Computed values

We ran SevenNet-l3i5 (machine-learned potential) on In2GaAl2N5 (space group I-4m2, tetragonal) (remark: without LO-TO splitting) and found that its highest zone-center phonon frequency is 704 cm-1.
When hydrogen bromide phase III (under an applied pressure of 1 GPa) is calculated with LDA, the lowest optical phonon at the zone centre (negative if imaginary) is 56.64 cm⁻¹.
When YCo2Ni2Sn (space group Cmmm, orthorhombic) is calculated with SCAN+rVV10, the formation energy is -0.29 eV/atom.
When PbHg3ZnS5 (space group R3m, rhombohedral) is calculated with MS1, the volume is 26.5 Å³/atom.
We ran HSE06 on GeHgSe2 (space group R3m, rhombohedral) (same cell size and shape as SnHgSe2) and found that its computed band gap is 0.68 eV.
When Mn4RhAu3 (space group I4/mmm) is calculated with r2SCAN (remark: not the ground state; doubtful: it relaxed to a cell whose proportions differ from the given one's by over 8%), the transverse speed of sound in a polycrystal is 1.682 km/s and the elastic Debye temperature is 224.7 K.
When LiPdGa2 (space group Fm-3m) is calculated with r2SCAN, the electrons' mean free path at 300 K is 11.17 nm.
When ordered Si0.5Ge0.5O2 (space group I-4, tetragonal) (1/1 superlattice) is calculated with PBEsol, the highest zone-centre vibration of the computed cell is 996.8 cm⁻¹.
When In2S3 (diindium trisulfide) (space group Imm2, orthorhombic) (ε_[100] = +1%, uniaxial) is calculated with PBEsol, the energy relative to the unstrained cell is 0.422 meV/atom and the uniaxial stress, positive in tension is 0.587 GPa.
When LuTaS4 (space group C2/c) is calculated with HSE06, the mean electron effective mass is 0.45 m_e.
When AgMgBi (space group C2/m) is calculated with PBEsol, the bulk modulus is 49 GPa.
When AuBiTe2 (space group R-3m, rhombohedral) is calculated with r2SCAN, the density is 9.586 g/cm³, the mean distance to the nearest neighbour is 3.012 Å, the lattice constant a is 4.356 Å, the lattice constant c is 20.91 Å and the mean distance from the Au site to its 6 nearest neighbours is 2.961 Å.